Simulation summary

Task: estimate the DD-PBE0 on HSE06 geometries result for the Si$_{Zr}$–N$_{O}$ complex in m-zirconia (charge 0, spin 1/2, on the O site with 4 Zr at a mean 2.21 Å, about C1 symmetry, nucleus: O with 1 Si at 1.65 Å and 2 Zr at 2.09 to 2.19 Å, 2.66 Å from the atom with the most spin) (remark: this charge is never the stable one).
Answer: isotropic ¹⁷O hyperfine coupling a -6.46 MHz, axial ¹⁷O hyperfine coupling b (A∥ = a + 2b) -3.64 MHz, quadrupole coupling eQVzz/h of ¹⁷O -2.45 MHz and net spin on the atom (in its Voronoi cell) 0.020 electrons

Q: What does r2SCAN on HSE06 geometries give for Sn on Si's site next to Sn on Si's site in alpha-quartz SiO2 (P3221) (charge -1, spin 1/2, about C1 symmetry, nucleus: O with 1 Si at 1.59 Å and 1 Sn at 1.95 Å, 3.57 Å from the atom with the most spin) (remark: a lower, rearranged state exists; in a test radical the isotropic part was over 25% off the all-electron value)?
A: The isotropic ¹⁷O hyperfine coupling a is -89.3 MHz and the axial ¹⁷O hyperfine coupling b (A∥ = a + 2b) is -6.46 MHz.